| compound | symmetry | system | functional | calculated E_gap [eV] |
|---|---|---|---|---|
| Sr2BaO3(100) surface | Immm | 3.7 Å thick layer | HISS | 3.39 |